We ran r2SCAN on HSE06 geometries on a vacancy of Ti in anatase TiO2 (I41/amd) (charge -1, spin 1/2, about Cs symmetry, nucleus: O with 1 O at 1.31 Å and 2 Ti at 2.01 to 2.23 Å, 1.31 Å from the atom with the most spin) (remark: this charge is never the stable one; the state is in doubt; in a test radical the isotropic part was over 25% off the all-electron value) and found that its isotropic hyperfine parameter a for ¹⁷O is -58.6 MHz and its ¹⁷O anisotropic hfi parameter (A∥ − a)/2 is -75.0 MHz.

We ran rev-vdW-DF2//r2SCAN+rVV10 on the reaction Sr* + 2 F* + H(Me2amd)(g) → Sr vacancy + SrF(Me2amd)(g) + HF(g) (Me2amd = N,N'-dimethylacetamidinate) at a top Sr atom (originally bonded to 7 F) on SrF2(111) (1.29 nm² cell) (remark: r2SCAN+rVV10 missed its lab check on which materials etch) and found that its overall ΔE per removed atom is 6.63 eV.

When the gas-phase addition MoOF4 + SiH2Cl2 → Mo(SiH2ClO)ClF4 is calculated with CCSD(T)//ωB97X-D3(BJ) (remark: not checked against measurements), the ΔH of reaction at 298 K is 48.1 kJ mol⁻¹.

We ran r2SCAN-D4/SMD//B3LYP-D4 on the aqueous cleavage of the Si-N bond of Si(OH)3-NH2 (a cluster model of silicon nitride) by HF with H3PO4 (3 further explicit waters, etchant at 1 mol/L, its parts already together, associative path) (remark: this method missed its lab check; the change with temperature is unreliable; ωB97M-V's Si-N barriers are far below those from measured etch rates) and found that its log10 k (Eyring, per bond, k in s⁻¹, 80 °C, 1 M preassociated etchant) is 9.1 and its log10 k (Eyring, per bond, k in s⁻¹, 160 °C, 1 M preassociated etchant) is 10.0.

When the reaction H2S(g) → S(surface) + H2(g) on initially bare Ir(111), after adsorbing 7.9 S per nm² (0.76 nm² cell) is calculated with RPBE//r2SCAN+rVV10 (remark: r2SCAN+rVV10 missed its lab check), the integral reaction energy at this coverage, averaged from zero coverage is -1.05 eV.

We ran transition-state theory on rev-vdW-DF2//r2SCAN+rVV10 on the etch step *ReBr2 + *Br → ReBr3(g) (the Re is an adatom, and takes Br from the terrace) on Re(0001) with 1.0 Br/nm² on the terrace (in-plane supercell area: 1.05 nm2) (remark: not checked against measurements; the products lie above the transition state) and found that its common logarithm of the elementary-step rate constant in s⁻¹ at 25 °C, referenced to an intermediate is -9.4, its common logarithm of the elementary-step rate constant in s⁻¹ at 250 °C, referenced to an intermediate is 0.0 and its common logarithm of the elementary-step rate constant in s⁻¹ at 600 °C, referenced to an intermediate is 5.0.

We ran RPBE on rock salt YSb (remark: without dispersion, so weakly bound layers or chains may lie too far apart) and found that its unit-cell parameter a is 6.263 Å. In experiments on it, a = 6.165 Å (NaCl type).

We ran ωB97M-V//ωB97X-D3(BJ) on gaseous BCl2(OMe) (name: dichloro(methoxy)borane) (remark: the ion is at best metastable) and found that its B 2p character of the excess-electron orbital in the relaxed anion is 46 %, its Cl 3p character of the excess-electron orbital in the relaxed anion is 20 %, its B 2s character of the excess-electron orbital in the relaxed anion is 19 %, its proportion of the additional electron's orbital in the relaxed negative ion not described by the free atoms' occupied shells is 10 % and its r<sub>rms</sub> of the extra electron's orbital in the relaxed anion is 1.8 Å.